With DFT (PBEsol), we obtain for Au3La2Si (Pmm2) (remark: without LO-TO splitting) a highest optical phonon frequency at Γ of 312 1/cm.
With DFT (PBEsol), we obtain for HfIrRuY (I4/mmm) a density of states N(E) averaged over approximately EF ± 0.4 eV of 0.405 states/eV per atom, a Hill shear modulus of 66.60 GPa, a Young's modulus E in the Hill approximation of 176.5 GPa, a highest phonon frequency at q = 0 for the cell used in the calculation of 219.1 1/cm, a ΔH_mix relative to YHfIr2 (P4/mmm) and YHfRu2 (P4/mmm) of -34.91 meV per atom and a ν (Hill average) of 0.325.
Calculations on AlGa5Sb6 (P31m) with r²SCAN+SOC (remark: doubtful: it includes the strain energy of another functional's geometry) yield a formation enthalpy of -0.23 eV/atom.
Calculations on AsCHfTi (P-6m2) with r²SCAN-L yield a V/N of 14.6 Å³/atom.
With r²SCAN+D3(BJ), we obtain for SnF4 (I-43m) (at 6 GPa) (remark: doubtful) a calculated VBM–CBM gap of 2.40 eV.
Calculations on CdHfO3 (R-3) (+0.8% biaxial strain in the (10-10) plane) with HSE06 hybrid DFT (remark: without LO-TO splitting) yield a highest optical phonon frequency at Γ of 652 1/cm.
Calculations on Ag5Au (P4/mmm) with mBEEF yield a density of states N(E) averaged over approximately EF ± 0.2 eV of 0.269 states/eV per atom.
With HSEsol, we obtain for Ir2Si (Fm-3m) a calculated VBM–CBM gap of 0.00 eV.